Calculated properties

Compound	Space group	Case	Method	Remark	Substitutional energy [eV]
Sb₂SSeTe	R3m, no. 160	zinc replacing antimony (3-fold site), sublattice concentration 1/14	PBE+D3(BJ)	-	-0.21
Li₆LaYBi₄	P2/m, no. 10	germanium replacing bismuth (next to 2 La, 7 Li and 1 Y), sublattice concentration 1/8	revPBE	doubtful: it includes the strain energy of another functional's geometry	0.62
Li2Cu2SeTe	P4mm	Br substituting for Te, 1 in 4	revTPSS	doubtful: it includes the strain energy of another functional's geometry	0.45
In₃GaTeSe₃	P3m1, no. 156	sulfur replacing selenium (site 3 of 3), sublattice concentration 1/12	SevenNet-0+D3(BJ) (machine-learned potential)	-	-0.16
Cd₂Zn₃O₅	Cm, no. 8	nitrogen replacing oxygen (site 2 of 5), sublattice concentration 1/15	MACE-MPA-0+D3(BJ) (machine-learned potential)	-	4.19
nickel monoaluminide (NiAl)	R3̄m, no. 166	platinum replacing nickel, +1.6% (0001) biaxial strain ({111} of the parent cubic lattice), 1 out of 16 replaced	r²SCAN+rVV10	-	-1.09
TaNbWP₃	P3m1, no. 156	vanadium replacing tantalum, sublattice concentration 1/4	DFT-PBE	-	0.33
zincblende SiGe	-	aluminum replacing silicon, sublattice concentration 1/16	DFT-r2SCAN	doubtful: it includes the strain energy of another functional's geometry	0.31
C15 RbBi₂	-	cesium replacing rubidium, sublattice concentration 1/8	revPBE+D3(BJ)	-	0.00
ScInN₂	R3̄m, no. 166	titanium replacing indium, +1.6% (0001) biaxial strain ({111} of the parent cubic lattice), 1 out of 7 replaced	MACE-MPA-0 (machine-learned potential)	-	-3.45
WMo₂SnTe₈	Pm, no. 6	phosphorus replacing tellurium (site 8 of 8), sublattice concentration 1/16	MACE-MPA-0 (machine-learned potential)	doubtful: it includes the strain energy of another functional's geometry	0.41
cubic cadmium monosulfide	F4̄3m, no. 216	nitrogen replacing sulfur, sublattice concentration 1/16	DFT-PBEsol	doubtful	3.32
palladium monoselenide (PdSe)	P4₂/m, no. 84	copper replacing palladium (site 3 of 3), sublattice concentration 1/16	DFT-PBE	-	0.57
TaC	F-43m	N substituting for C, 1 in 16	DFT-PBEsol	doubtful: it includes the strain energy of another functional's geometry	-2.00
alpha-dilithium oxide	-	lead replacing lithium, sublattice concentration 1/16	DFT-PBE	-	6.53
Rb₂MnS₂	Ibam, no. 72	bismuth replacing manganese, sublattice concentration 1/6	PET-OMat-S+D3(BJ) (machine-learned potential)	not the ground state	1.96
InGaAl₂O₆	R3, no. 146	tin replacing gallium, sublattice concentration 1/4	DFT (LDA)	doubtful: it includes the strain energy of another functional's geometry	3.23
B₁₂AsP	R3m, no. 160	silicon replacing boron (site 1 of 4), sublattice concentration 1/48	MACE-MPA-0+D3(BJ) (machine-learned potential)	-	2.19
BN	F-43m	As substituting for N, 1 in 27	DFT (LDA)	doubtful: it includes the strain energy of another functional's geometry	10.22
Ru₄GeSi₃	R3, no. 146	aluminum replacing germanium, sublattice concentration 1/4	DFT-PBE	doubtful: it includes the strain energy of another functional's geometry	-0.76
Ge₃Si₃N₈	P6̄, no. 174	antimony replacing silicon, sublattice concentration 1/6	PBE+D3(BJ)	doubtful: it includes the strain energy of another functional's geometry	5.97
TiSnS₄	Imma, no. 74	bismuth replacing tin, sublattice concentration 1/6	DFT-PBE	-	0.54
CdSnSb₂	R3m, no. 160	selenium replacing antimony (next to 1 Cd and 3 Sn), sublattice concentration 1/14	PBE+D3	doubtful: it includes the strain energy of another functional's geometry	-0.21
SnGeSiN4	Pm	Sb substituting for Ge (site 1 of 2), 1 in 4	PET-OMat-S (machine-learned potential)	-	2.59